Relaxed structures from a DFT study of these cases:
- N on Si's site with added H near the interface of Si4O5N2 on Si(001)
- N on Si's site near the interface of Si4O5N2 on Si(001)

They can include metastable forms and reference structures, such as a clean host or a free molecule. Learned potentials proposed many of the starting structures, and made any amorphous part.

A periodic cell (H6N23O54Si153, charge -1), relaxed in r2SCAN:
236
Lattice="11.5491 0 0 0 11.5491 0 -0.5436 -0.5228 28.8671" pbc="T T T"
O 10.92 7.292 0.112
O 3.315 11.326 0.332
O 0.413 11.356 0.311
Si 9.312 3.837 0.549
Si 10.316 11.415 0.51
O 5.164 6.033 0.604
Si 4.959 11.257 0.63
Si 2.199 3.575 0.667
Si 4.59 7.546 0.661
Si 5.183 3.291 0.826
Si 9.49 7.45 0.979
Si 2.293 7.597 1.036
Si 1.862 11.36 1.137
Si 9.582 1.793 1.818
O 5.58 8.086 1.837
Si 5.487 5.238 2.047
Si 1.82 5.534 2.05
Si 9.579 9.574 1.972
Si 5.497 1.468 2.141
Si 1.861 1.838 2.249
Si 9.41 5.518 2.212
Si 5.559 9.674 2.298
Si 1.846 9.435 2.402
Si 7.601 1.728 3.28
Si 11.375 1.863 3.427
Si 7.421 5.601 3.42
Si 11.423 5.559 3.443
Si 7.641 9.657 3.412
Si 3.679 5.566 3.535
Si 11.365 9.457 3.533
Si 3.72 1.731 3.655
Si 3.721 9.58 3.766
Si 7.527 7.606 4.723
Si 7.611 -0.057 4.848
Si 7.523 3.655 4.763
Si 11.384 7.499 4.83
Si 11.395 11.453 4.804
Si 11.399 3.704 4.884
Si 3.731 7.523 4.902
Si 3.727 3.691 4.951
Si 3.676 -0.088 5.09
Si 9.516 -0.102 6.218
Si 9.44 3.7 6.201
Si 1.763 7.538 6.211
Si 9.44 7.529 6.156
Si 5.674 7.566 6.218
Si 1.696 -0.103 6.29
Si 5.692 -0.096 6.278
Si 1.767 3.689 6.27
Si 5.674 3.684 6.261
Si 9.492 9.476 7.528
Si 9.494 1.786 7.613
Si 1.768 5.638 7.613
Si 5.681 5.642 7.6
Si 9.453 5.635 7.575
Si 1.74 9.478 7.565
Si 5.661 9.494 7.595
Si 1.746 1.793 7.662
Si 5.669 1.795 7.675
Si -0.154 9.475 8.944
Si 3.679 9.501 8.906
Si 7.602 9.489 8.937
Si -0.158 1.8 9.028
Si 3.695 1.783 8.99
Si 7.604 1.766 9.024
Si -0.164 5.646 8.974
Si 7.575 5.646 8.993
Si 3.719 5.65 8.958
Si -0.154 -0.169 10.349
Si 3.674 -0.166 10.324
Si 3.695 3.719 10.339
Si 7.646 3.712 10.34
Si -0.155 7.591 10.342
Si 3.677 7.608 10.306
Si 7.608 7.602 10.328
Si -0.155 3.729 10.37
Si 7.577 11.359 10.378
Si 5.682 3.648 11.605
Si 5.633 7.641 11.614
Si 1.771 -0.172 11.735
Si 1.769 3.734 11.745
Si 1.77 7.569 11.731
Si 9.506 7.578 11.741
Si 5.586 11.297 11.689
Si 9.508 -0.14 11.764
Si 9.523 3.84 11.785
Si 5.775 5.655 12.792
Si 5.65 1.694 12.965
Si 1.774 1.775 13.079
Si 9.509 1.843 13.06
Si 1.878 5.657 13.126
Si 9.874 5.762 13.174
Si 5.545 9.429 13.192
Si 1.769 9.467 13.157
Si 9.46 9.49 13.166
Si 7.719 5.807 14.024
Si 3.968 5.47 14.188
Si 3.764 1.628 14.345
Si 7.541 1.72 14.362
Si -0.144 1.904 14.472
Si 7.512 9.608 14.545
Si -0.153 9.539 14.552
Si 3.601 9.202 14.655
Si 7.452 3.861 15.23
Si 0.71 5.874 15.199
Si 3.852 3.574 15.622
Si 7.423 7.535 15.61
Si 3.722 -0.244 15.777
Si -0.219 -0.04 15.819
Si 3.536 6.96 15.932
Si 7.607 -0.011 16.048
Si -0.098 3.734 15.985
Si -0.003 7.879 16.235
N 2.12 5.972 16.477
Si 9.137 3.882 16.744
Si 5.741 4.37 16.75
Si 9.391 7.178 16.831
Si 1.768 0.274 16.944
Si 2.048 4.261 16.936
H 1.915 1.765 16.957
Si 5.669 6.695 16.971
Si 5.555 -0.039 17.267
N 9.164 5.485 17.364
Si 9.634 -0.031 17.503
O 0.858 8.349 17.643
O 8.351 2.777 17.778
O 5.318 10.11 18.153
O 6.087 3.916 18.329
N 5.642 1.327 18.412
O 2.26 3.85 18.517
O 6.161 6.908 18.531
N 9.649 7.611 18.528
O 9.382 10.214 18.455
O 10.172 1.098 18.594
Si 6.936 2.561 18.581
Si 9.537 5.96 18.932
O 3.119 8.76 19.098
Si 1.775 0.054 19.247
Si 1.47 8.527 19.162
O 10.934 5.276 19.386
Si 4.252 9.918 19.384
Si 9.264 8.952 19.474
N 3.487 -0.074 19.562
Si 4.514 1.316 19.767
N 1.018 1.621 19.854
Si 7.019 7.009 19.898
N 1.006 10.107 19.851
Si 10.852 1.408 20.046
Si 1.969 3.14 19.952
N 7.67 8.621 20.03
O 7.417 2.244 20.086
N 8.341 5.847 20.123
O 1.093 7.186 20.122
N 3.478 2.547 20.566
Si 0.343 5.752 20.604
O 5.191 9.577 20.681
O 1.326 4.426 20.837
O 10.259 9.137 20.796
O 7.409 11.169 20.788
O 10.123 2.586 20.899
O 10.629 0.123 21.005
H 6.036 6.797 20.963
Si 6.795 9.685 21.02
Si -0.141 10.262 21.126
Si 7.008 1.137 21.217
N 5.327 1.141 21.333
Si 8.959 5.642 21.706
N 10.719 5.925 21.929
H 2.839 0.555 22.067
Si 3.844 1.623 22.052
Si 9.213 2.678 22.259
O 8.586 4.166 22.264
O 7.983 1.613 22.422
O 8.068 6.721 22.531
O 7.083 9.253 22.574
O 0.611 10.345 22.586
Si 7.152 7.802 23.293
O 5.591 7.328 23.385
O 3.933 2.048 23.631
O 10.126 2.453 23.567
H 1.332 4.876 23.621
Si 10.944 6.2 23.631
O 10.773 7.785 23.994
Si 1.02 10.875 24.092
H 7.036 4.415 24.304
N 0.834 5.489 24.253
O 3.209 8.078 24.335
O 2.517 -0.073 24.355
O 9.639 5.577 24.402
O 0.035 0.529 24.529
Si 4.678 7.49 24.706
Si 3.578 1.04 24.9
Si 10.495 1.652 24.914
N 7.804 7.769 24.883
N 7.092 4.972 25.146
N 0.872 9.483 25.082
Si 8.372 6.109 25.273
Si 10.894 8.761 25.29
O 4.915 0.278 25.41
O 4.567 6.022 25.421
O 9.776 9.916 25.419
Si 2.176 8.496 25.536
O 9.229 0.92 25.617
N 5.358 8.625 25.811
Si 1.328 5.542 25.915
O -0.482 2.739 25.957
Si 7.042 8.841 26.015
N 7.268 10.563 26.022
O 3.03 1.944 26.128
Si 5.729 5.145 26.173
O 1.799 7.064 26.203
Si 8.901 11.014 26.248
O 2.453 4.453 26.349
Si 5.926 -0.072 26.65
O 10.883 7.897 26.653
O 2.936 9.37 26.654
N 5.092 3.671 26.79
N 8.86 6.168 26.9
Si 3.392 3.29 26.998
N -0.016 5.239 26.954
Si 4.437 9.108 27.169
O 6.486 1.304 27.303
Si -0.397 3.599 27.318
O 6.297 6.027 27.423
Si 10.453 6.505 27.375
O 7.447 8.383 27.528
O 9.236 10.992 27.84
Si 6.067 2.755 27.935
Si 7.632 6.8 27.928
N 5.088 10.546 27.873
O 0.7 2.855 28.231
O 9.847 3.567 28.238
O 4.377 7.895 28.22
O 7.411 3.449 28.506
H 1.22 7.307 28.548
N 3.181 3.003 28.719

A periodic cell (H6N23O54Si153, charge -1), relaxed in r2SCAN:
236
Lattice="11.5491 0 0 0 11.5491 0 -0.5436 -0.5228 28.8671" pbc="T T T"
O 10.925 7.301 0.117
O 3.326 11.322 0.33
O 0.424 11.35 0.304
Si 9.316 3.841 0.541
Si 10.327 11.416 0.502
Si 2.198 3.572 0.648
O 5.166 6.037 0.591
Si 4.599 7.553 0.65
Si 4.972 11.266 0.618
Si 5.185 3.291 0.811
Si 9.495 7.456 0.981
Si 2.304 7.597 1.032
Si 1.871 11.355 1.132
Si 9.595 1.793 1.809
O 5.6 8.088 1.819
Si 5.495 5.238 2.03
Si 1.831 5.53 2.037
Si 9.594 9.576 1.971
Si 5.511 1.471 2.13
Si 1.872 1.835 2.239
Si 9.421 5.517 2.204
Si 5.579 9.675 2.283
Si 1.861 9.433 2.402
Si 7.618 1.72 3.268
Si 11.389 1.857 3.419
Si 7.432 5.592 3.408
Si 11.437 5.557 3.431
Si 7.657 9.648 3.404
Si 3.692 5.556 3.523
Si 11.379 9.453 3.531
Si 3.735 1.721 3.647
Si 3.744 9.57 3.757
Si 7.546 3.646 4.748
Si 7.545 7.594 4.712
Si 7.631 -0.068 4.836
Si 11.401 7.491 4.825
Si 11.411 11.447 4.802
Si 3.755 3.68 4.942
Si 11.425 3.701 4.869
Si 3.751 7.509 4.892
Si 3.704 11.449 5.086
Si 9.529 -0.109 6.216
Si 9.47 3.696 6.181
Si 1.784 7.524 6.203
Si 5.697 7.537 6.207
Si 9.457 7.521 6.151
Si 1.794 3.676 6.256
Si 5.707 3.66 6.251
Si 1.718 11.431 6.28
Si 5.725 11.426 6.273
Si 9.504 9.466 7.528
Si 1.783 1.778 7.646
Si 9.526 1.792 7.597
Si 1.802 5.62 7.603
Si 5.718 5.613 7.595
Si 9.482 5.622 7.565
Si 1.761 9.461 7.558
Si 5.685 9.457 7.585
Si 5.718 1.769 7.664
Si 3.756 5.618 8.945
Si -0.137 9.462 8.935
Si 3.705 9.472 8.892
Si 7.615 9.456 8.945
Si 3.742 1.746 8.96
Si -0.125 1.773 9.006
Si 7.655 1.77 9.025
Si -0.134 5.625 8.96
Si 7.616 5.621 8.996
Si -0.107 -0.186 10.345
Si -0.11 3.697 10.344
Si 3.749 3.671 10.307
Si -0.104 7.57 10.325
Si 3.728 7.577 10.287
Si 7.642 7.558 10.349
Si 3.724 11.357 10.303
Si 7.653 3.71 10.378
Si 7.624 11.352 10.351
Si 5.667 7.657 11.624
Si 5.649 -0.161 11.654
Si 1.824 3.652 11.688
Si 5.68 3.702 11.657
Si 1.818 7.532 11.703
Si 9.575 7.558 11.748
Si 1.831 11.329 11.719
Si 9.545 11.296 11.746
Si 9.578 3.701 11.778
Si 5.61 5.708 12.879
Si 9.452 1.696 13.043
Si 5.591 1.758 13.009
Si 1.849 5.573 13.044
Si 1.772 1.714 13.072
Si 9.687 5.663 13.136
Si 1.932 9.422 13.135
Si 5.733 9.539 13.094
Si 9.645 9.404 13.235
Si 7.582 5.793 14.09
Si -0.206 1.463 14.391
Si 7.493 1.717 14.382
Si 3.699 1.847 14.434
Si 3.788 5.771 14.364
Si 3.873 9.413 14.524
Si 7.65 9.601 14.531
Si 0.082 5.236 14.604
Si 0.103 9.164 14.616
Si 7.267 3.854 15.277
Si 7.588 7.552 15.644
Si 3.772 -0.103 15.748
Si 3.581 3.86 15.733
Si 11.158 3.26 15.813
Si -0.161 11.156 15.839
Si 3.681 7.531 15.944
Si 7.629 -0.025 16.05
N 0.761 5.84 16.187
Si 0.345 7.506 16.45
Si 8.998 3.837 16.726
Si 1.466 4.272 16.819
Si 5.577 4.489 16.798
Si 9.567 7.112 16.817
Si 1.776 0.2 16.943
H 1.764 1.7 16.921
Si 5.744 6.848 16.903
Si 5.561 -0.02 17.276
N 9.239 5.415 17.36
Si 9.648 -0.107 17.473
O 8.256 2.771 17.804
O 0.952 8.174 17.848
O 5.298 10.145 18.177
O 5.997 3.984 18.347
N 5.598 1.363 18.401
O 1.8 3.928 18.418
O 10.166 1.075 18.519
O 6.173 6.989 18.504
N 9.642 7.582 18.519
O 9.37 10.192 18.48
Si 6.839 2.622 18.6
Si 9.526 5.933 18.937
Si 1.757 0.03 19.26
Si 1.544 8.483 19.333
O 3.173 8.742 19.262
O 10.933 5.304 19.434
Si 4.271 9.941 19.441
Si 9.27 8.917 19.475
N 3.464 -0.068 19.583
Si 4.453 1.351 19.73
N 0.963 1.592 19.834
Si 1.839 3.157 19.875
Si 7.006 7.038 19.883
N 1.02 10.084 19.902
Si 10.796 1.372 20.001
O 7.317 2.327 20.112
N 8.321 5.855 20.122
N 7.679 8.64 20.054
O 1.144 7.162 20.297
N 3.401 2.607 20.438
Si 0.33 5.742 20.672
O 5.219 9.623 20.729
O 7.364 -0.316 20.798
O 10.268 9.093 20.801
O 10.05 2.542 20.857
O 1.288 4.394 20.877
H 6.018 6.811 20.94
O 10.569 0.083 20.953
Si 6.822 9.723 21.042
Si -0.167 10.249 21.134
Si 6.926 1.195 21.224
N 5.238 1.21 21.314
Si 8.938 5.648 21.707
H 2.683 0.717 22.022
Si 3.751 1.721 21.995
N 10.691 5.919 21.962
Si 9.172 2.67 22.24
O 8.575 4.169 22.261
O 7.911 1.648 22.432
O 8.056 6.726 22.54
O 7.127 9.285 22.593
O 0.561 10.375 22.6
Si 7.16 7.826 23.297
O 5.594 7.367 23.377
O 10.108 2.427 23.532
O 3.888 2.098 23.591
H 1.294 4.848 23.637
Si 10.928 6.202 23.652
O 10.767 7.787 24.014
Si 1.011 10.898 24.094
O 2.519 -0.054 24.32
H 7.04 4.423 24.313
N 0.829 5.498 24.258
O 3.207 8.099 24.328
O 9.63 5.577 24.426
O 0.044 0.555 24.556
Si 4.678 7.514 24.696
Si 3.572 1.073 24.859
Si 10.484 1.67 24.903
N 7.802 7.781 24.892
N 0.87 9.502 25.081
N 7.088 4.986 25.152
Si 8.365 6.122 25.285
Si 10.893 8.777 25.297
O 4.915 0.316 25.375
O 4.567 6.046 25.413
O 9.775 9.932 25.417
Si 2.174 8.514 25.528
O 9.226 0.938 25.62
N 5.356 8.646 25.806
O 11.047 2.78 25.929
Si 1.328 5.558 25.915
Si 7.039 8.858 26.017
N 7.265 10.58 26.014
O 3.028 1.965 26.1
Si 5.724 5.165 26.171
O 1.796 7.082 26.196
Si 8.898 11.029 26.244
O 2.454 4.473 26.352
Si 5.917 -0.049 26.621
O 2.932 9.387 26.649
O 10.883 7.921 26.667
N 5.089 3.69 26.785
N 8.858 6.187 26.91
Si 3.391 3.3 26.985
N -0.015 5.258 26.959
Si 4.434 9.127 27.16
O 6.485 1.323 27.279
Si -0.4 3.616 27.305
O 6.294 6.047 27.422
Si 10.453 6.523 27.379
O 7.439 8.403 27.534
O 9.238 10.999 27.837
Si 6.068 2.768 27.922
Si 7.628 6.82 27.933
N 5.084 10.571 27.852
O 0.699 2.859 28.21
O 9.848 3.573 28.23
O 4.376 7.916 28.215
O 7.411 3.455 28.504
H 1.229 7.309 28.546
N 3.182 2.997 28.704

A periodic cell (H6N23O54Si153, charge -1), relaxed in r2SCAN:
236
Lattice="11.5491 0 0 0 11.5491 0 -0.5436 -0.5228 28.8671" pbc="T T T"
O 10.915 7.291 0.135
O 0.408 11.34 0.296
O 3.316 11.312 0.324
Si 10.312 11.408 0.499
Si 2.2 3.553 0.646
Si 9.306 3.838 0.57
O 5.163 6.015 0.59
Si 4.587 7.526 0.648
Si 4.959 11.245 0.626
Si 5.197 3.278 0.819
Si 9.478 7.44 0.989
Si 2.289 7.571 1.018
Si 1.857 11.339 1.121
Si 9.577 1.78 1.812
O 5.581 8.065 1.822
Si 5.484 5.224 2.036
Si 1.809 5.509 2.028
Si 9.568 9.566 1.961
Si 5.498 1.452 2.13
Si 1.854 1.817 2.229
Si 9.391 5.51 2.226
Si 5.554 9.652 2.284
Si 1.835 9.409 2.378
Si 7.598 1.706 3.267
Si 11.372 1.841 3.414
Si 11.418 5.539 3.43
Si 7.404 5.587 3.421
Si 7.633 9.636 3.395
Si 3.668 5.538 3.513
Si 11.357 9.434 3.513
Si 3.714 1.706 3.634
Si 3.709 9.545 3.738
Si 7.517 3.632 4.744
Si 7.517 7.59 4.711
Si 7.601 -0.084 4.826
Si 11.378 7.477 4.814
Si 11.387 11.425 4.785
Si 3.726 3.663 4.93
Si 11.399 3.682 4.867
Si 3.721 7.493 4.878
Si 3.666 11.425 5.055
Si 9.431 7.506 6.138
Si 5.672 3.646 6.24
Si 1.769 3.658 6.249
Si 9.437 3.676 6.174
Si 1.758 7.509 6.192
Si 5.662 7.532 6.194
Si 5.679 11.402 6.239
Si 9.503 11.414 6.195
Si 1.693 11.408 6.26
Si 1.736 9.447 7.545
Si 9.477 9.447 7.514
Si 5.658 1.736 7.625
Si 1.753 1.751 7.625
Si 9.485 1.76 7.574
Si 1.77 5.606 7.59
Si 5.677 5.608 7.573
Si 9.447 5.609 7.55
Si 5.648 9.452 7.57
Si -0.169 5.615 8.94
Si 3.722 5.616 8.935
Si -0.163 9.449 8.916
Si 7.58 9.44 8.922
Si 3.675 9.464 8.886
Si -0.158 1.75 8.967
Si 3.703 1.733 8.951
Si 7.585 1.705 8.966
Si 7.568 5.607 8.967
Si 7.571 3.644 10.269
Si -0.152 3.67 10.294
Si 3.695 3.668 10.29
Si -0.14 7.563 10.305
Si 3.683 7.573 10.287
Si 7.59 7.551 10.324
Si 3.693 11.346 10.302
Si 7.594 11.319 10.348
Si -0.143 11.354 10.319
Si 5.648 3.644 11.606
Si 9.472 3.633 11.627
Si 5.62 7.621 11.625
Si 1.786 -0.204 11.696
Si 1.766 3.694 11.666
Si 1.774 7.542 11.703
Si 9.521 7.551 11.698
Si 5.62 11.314 11.66
Si 9.526 11.293 11.741
Si 5.608 5.637 12.836
Si 9.608 5.558 12.919
Si 5.625 1.7 12.973
Si 9.461 1.719 13.018
Si 1.763 1.751 13.026
Si 1.697 5.593 13.053
Si 1.819 9.456 13.126
Si 5.668 9.472 13.145
Si 9.586 9.404 13.21
Si 7.592 5.762 14.022
Si 3.733 5.616 14.238
Si -0.178 1.726 14.389
Si 7.516 1.699 14.371
Si 3.723 1.763 14.355
Si -0.194 5.723 14.49
Si 3.739 9.401 14.534
Si 7.621 9.562 14.543
Si -0.01 9.306 14.631
Si 7.357 3.842 15.257
Si 7.707 7.49 15.621
Si 11.243 3.642 15.724
Si 3.741 3.733 15.667
Si -0.191 -0.185 15.789
Si 3.74 -0.109 15.781
Si 3.551 7.353 15.809
Si 7.636 -0.037 16.049
N 2.012 6.963 16.349
Si 0.546 7.773 16.485
Si 9.081 3.85 16.731
Si 5.678 4.464 16.788
Si 9.812 7.069 16.79
H 1.776 1.799 16.934
Si 1.751 3.523 16.893
Si 5.764 6.828 16.922
Si 1.74 0.18 16.996
Si 5.576 -0.009 17.277
N 9.297 5.419 17.376
Si 9.679 -0.053 17.487
O 8.323 2.763 17.786
O 0.8 8.624 17.953
O 5.319 10.147 18.164
O 6.07 3.969 18.344
N 5.644 1.367 18.417
O 2 3.711 18.493
O 6.228 6.959 18.508
N 9.7 7.579 18.508
O 9.444 10.213 18.46
O 10.222 1.103 18.562
Si 6.913 2.606 18.596
Si 9.57 5.948 18.945
O 3.186 8.783 19.259
Si 1.798 0.071 19.367
O 10.982 5.308 19.439
Si 1.542 8.595 19.384
Si 9.341 8.926 19.445
Si 4.307 9.957 19.439
N 3.518 -0.039 19.582
Si 4.526 1.356 19.774
Si 7.068 7.045 19.883
N 1.003 1.594 19.95
Si 1.918 3.119 20.017
N 7.742 8.647 20.028
Si 10.824 1.393 20.053
O 7.399 2.304 20.104
N 8.366 5.854 20.131
N 1.108 10.173 20.073
O 1.162 7.208 20.274
N 3.469 2.575 20.564
Si 0.373 5.777 20.667
O 5.276 9.637 20.711
O 7.45 -0.33 20.794
O 10.318 9.122 20.79
O 10.106 2.592 20.884
O 1.355 4.436 20.883
H 6.073 6.847 20.94
O 10.549 0.117 21.006
Si 6.883 9.717 21.026
Si 7.016 1.177 21.225
Si -0.168 10.297 21.205
N 5.334 1.183 21.338
Si 8.978 5.654 21.717
N 10.733 5.931 21.969
H 2.846 0.582 22.072
Si 3.851 1.649 22.059
Si 9.223 2.689 22.265
O 8.609 4.181 22.285
O 7.979 1.646 22.439
O 8.085 6.727 22.543
O 7.162 9.276 22.58
O 0.49 10.411 22.699
Si 7.179 7.822 23.297
O 5.609 7.374 23.376
O 3.94 2.064 23.639
O 10.16 2.428 23.55
H 1.331 4.859 23.654
Si 10.956 6.203 23.664
O 10.796 7.786 24.034
Si 1 10.913 24.174
H 7.055 4.42 24.302
N 0.848 5.491 24.278
O 3.213 8.091 24.34
O 2.516 -0.057 24.36
O 9.652 5.578 24.427
O 0.065 0.579 24.673
Si 4.688 7.503 24.696
Si 3.581 1.052 24.904
Si 10.474 1.681 24.943
N 7.818 7.772 24.893
N 7.104 4.973 25.148
N 0.877 9.501 25.131
Si 8.381 6.112 25.286
Si 10.901 8.773 25.321
O 4.913 0.28 25.413
O 4.581 6.026 25.396
O 9.783 9.932 25.419
Si 2.187 8.51 25.548
O 9.196 0.934 25.606
N 5.367 8.623 25.814
Si 1.341 5.556 25.937
O 10.974 2.809 25.973
Si 7.05 8.84 26.021
N 7.267 10.561 26.019
O 3.03 1.957 26.128
Si 5.735 5.148 26.163
O 1.808 7.08 26.216
Si 8.895 11.024 26.241
O 2.468 4.471 26.369
Si 5.926 -0.075 26.648
O 10.876 7.921 26.691
O 2.954 9.383 26.66
N 5.1 3.675 26.785
N 8.866 6.17 26.913
Si 3.401 3.296 27.002
N 0 5.264 26.982
Si 4.45 9.103 27.172
O 6.488 1.301 27.296
Si -0.398 3.63 27.343
O 6.298 6.03 27.415
Si 10.455 6.519 27.397
O 7.449 8.384 27.537
O 9.231 11.006 27.832
Si 6.08 2.755 27.925
Si 7.631 6.799 27.933
N 5.1 10.54 27.875
O 0.724 2.842 28.189
O 4.377 7.884 28.213
O 9.895 3.62 28.328
O 7.44 3.438 28.472
H 1.222 7.281 28.529
N 3.193 2.99 28.718

A periodic cell (H6N23O54Si153, net moment 1 μB), relaxed in r2SCAN:
236
Lattice="11.5491 0 0 0 11.5491 0 -0.5436 -0.5228 28.8671" pbc="T T T"
O 10.914 7.296 0.134
O 3.316 11.324 0.33
O 0.409 11.351 0.304
Si 10.313 11.416 0.502
Si 9.304 3.845 0.567
O 5.165 6.026 0.596
Si 4.959 11.255 0.628
Si 2.2 3.565 0.655
Si 4.588 7.537 0.654
Si 5.195 3.288 0.822
Si 9.477 7.448 0.988
Si 2.289 7.585 1.023
Si 1.858 11.351 1.127
Si 9.577 1.789 1.813
O 5.575 8.075 1.834
Si 5.486 5.234 2.04
Si 1.811 5.524 2.034
Si 9.57 9.574 1.962
Si 5.499 1.462 2.134
Si 1.856 1.829 2.238
Si 9.393 5.519 2.225
Si 5.554 9.664 2.288
Si 1.839 9.422 2.386
Si 7.6 1.718 3.269
Si 11.371 1.854 3.417
Si 7.407 5.598 3.422
Si 11.418 5.552 3.431
Si 7.635 9.648 3.396
Si 3.671 5.553 3.518
Si 11.358 9.447 3.516
Si 3.717 1.72 3.641
Si 3.713 9.563 3.748
Si 7.519 3.645 4.746
Si 7.519 7.603 4.71
Si 7.604 -0.071 4.828
Si 11.379 7.49 4.816
Si 11.388 11.439 4.787
Si 3.728 3.678 4.934
Si 11.4 3.696 4.868
Si 3.724 7.508 4.883
Si 3.671 11.442 5.067
Si 9.433 7.521 6.138
Si 5.675 3.663 6.244
Si 9.439 3.692 6.175
Si 1.76 7.524 6.193
Si 5.667 7.548 6.197
Si 5.688 11.42 6.248
Si 9.505 11.429 6.197
Si 1.77 3.674 6.25
Si 1.693 11.425 6.264
Si 9.449 5.625 7.55
Si 1.738 9.461 7.546
Si 9.48 9.461 7.514
Si 1.753 1.769 7.628
Si 5.668 1.758 7.635
Si 9.488 1.776 7.575
Si 1.772 5.622 7.591
Si 5.681 5.625 7.576
Si 5.653 9.467 7.574
Si 3.705 1.747 8.949
Si -0.167 5.633 8.939
Si 3.725 5.633 8.934
Si -0.161 9.467 8.916
Si 3.677 9.479 8.885
Si 7.586 9.458 8.925
Si 7.599 1.73 8.98
Si -0.16 1.767 8.972
Si 7.575 5.628 8.971
Si -0.145 -0.179 10.321
Si -0.151 3.692 10.297
Si 3.707 3.683 10.284
Si 7.587 3.675 10.287
Si -0.137 7.579 10.304
Si 3.688 7.59 10.286
Si 7.594 7.57 10.328
Si 3.693 11.361 10.299
Si 7.595 11.337 10.35
Si 5.654 3.652 11.607
Si 5.624 7.639 11.626
Si 1.785 -0.189 11.692
Si 1.773 3.69 11.653
Si 9.493 3.666 11.659
Si 1.775 7.568 11.699
Si 9.529 7.592 11.704
Si 5.618 11.327 11.655
Si 9.525 11.318 11.743
Si 5.623 5.648 12.824
Si 5.624 1.708 12.97
Si 9.453 1.739 13.027
Si 1.767 1.761 13.027
Si 1.762 5.605 13.026
Si 9.593 5.619 12.953
Si 1.824 9.476 13.128
Si 5.664 9.488 13.143
Si 9.576 9.436 13.221
Si 7.575 5.778 14.053
Si 3.766 5.609 14.239
Si -0.179 1.73 14.38
Si 7.507 1.704 14.374
Si 3.725 1.761 14.353
Si -0.123 5.557 14.451
Si 3.739 9.412 14.533
Si 7.607 9.587 14.55
Si -0.009 9.376 14.632
Si 7.339 3.843 15.261
Si 7.634 7.517 15.633
Si 3.741 3.725 15.666
Si -0.199 -0.148 15.808
Si 3.74 -0.105 15.782
Si 11.236 3.589 15.797
Si 3.534 7.357 15.786
Si 7.625 -0.023 16.06
N 1.96 6.932 16.241
Si 0.537 7.79 16.446
Si 9.046 3.837 16.749
Si 5.664 4.46 16.802
Si 9.718 7.05 16.786
H 1.801 1.796 16.948
Si 1.769 3.5 16.917
Si 5.718 6.821 16.942
Si 1.745 0.178 17.003
Si 5.565 -0.006 17.287
N 9.264 5.41 17.38
Si 9.662 -0.04 17.496
O 8.299 2.751 17.795
O 0.796 8.585 17.92
O 5.305 10.141 18.153
N 5.627 1.363 18.429
O 6.057 3.967 18.353
O 9.445 10.206 18.443
O 2.016 3.703 18.508
O 6.201 6.955 18.517
N 9.707 7.58 18.48
O 10.208 1.108 18.57
Si 6.891 2.599 18.615
Si 9.571 5.946 18.947
O 3.17 8.775 19.229
Si 1.792 0.063 19.374
O 10.982 5.304 19.428
Si 1.529 8.581 19.37
Si 9.333 8.925 19.435
Si 4.297 9.945 19.433
N 3.509 -0.053 19.587
Si 4.515 1.342 19.794
Si 7.056 7.044 19.889
N 0.996 1.584 19.951
Si 1.915 3.107 20.034
N 7.734 8.645 20.008
N 1.088 10.157 20.047
Si 10.815 1.386 20.066
O 7.383 2.305 20.118
N 8.368 5.867 20.127
O 1.151 7.198 20.254
N 3.462 2.562 20.579
Si 0.364 5.768 20.669
O 5.27 9.619 20.697
O 7.44 -0.332 20.78
O 10.313 9.106 20.773
O 10.101 2.583 20.894
O 1.343 4.426 20.885
H 6.066 6.844 20.948
O 10.54 0.099 21.001
Si 6.877 9.714 21.018
Si 7.008 1.169 21.237
Si -0.173 10.282 21.203
N 5.326 1.167 21.351
Si 8.971 5.657 21.722
N 10.727 5.93 21.965
H 2.842 0.57 22.083
Si 3.846 1.639 22.08
Si 9.214 2.691 22.275
O 8.594 4.18 22.271
O 7.977 1.637 22.445
O 8.073 6.734 22.532
O 7.162 9.274 22.567
O 0.504 10.4 22.683
Si 7.173 7.827 23.3
O 5.602 7.384 23.375
O 10.148 2.447 23.561
O 3.932 2.063 23.652
H 1.305 4.835 23.666
Si 10.952 6.206 23.666
O 10.79 7.789 24.029
Si 0.998 10.909 24.168
H 7.046 4.421 24.306
N 0.843 5.495 24.277
O 3.209 8.098 24.341
O 2.51 -0.056 24.366
O 9.639 5.581 24.415
O 0.053 0.578 24.64
Si 4.683 7.51 24.699
Si 3.574 1.05 24.919
Si 10.474 1.683 24.945
N 7.814 7.777 24.892
N 7.097 4.978 25.148
N 0.872 9.502 25.128
Si 8.374 6.114 25.287
Si 10.895 8.775 25.32
O 4.91 0.282 25.419
O 4.576 6.032 25.397
O 9.78 9.935 25.419
Si 2.183 8.514 25.55
O 9.199 0.938 25.611
N 5.364 8.629 25.817
Si 1.337 5.559 25.938
O 10.994 2.801 25.975
Si 7.047 8.846 26.023
N 7.266 10.567 26.022
O 3.025 1.956 26.141
Si 5.729 5.154 26.165
O 1.803 7.083 26.215
Si 8.894 11.028 26.245
O 2.463 4.471 26.367
Si 5.926 -0.069 26.653
O 10.873 7.92 26.687
O 2.949 9.386 26.664
N 5.095 3.68 26.788
N 8.863 6.172 26.913
Si 3.397 3.301 27.007
N -0.004 5.265 26.982
Si 4.447 9.11 27.175
O 6.487 1.308 27.3
Si -0.397 3.63 27.344
O 6.293 6.037 27.416
Si 10.452 6.52 27.397
O 7.45 8.389 27.537
O 9.232 11.009 27.836
Si 6.077 2.762 27.927
Si 7.628 6.804 27.933
N 5.098 10.547 27.88
O 0.718 2.85 28.204
O 4.378 7.894 28.221
O 9.886 3.617 28.316
O 7.432 3.449 28.482
H 1.217 7.299 28.537
N 3.19 3.002 28.725
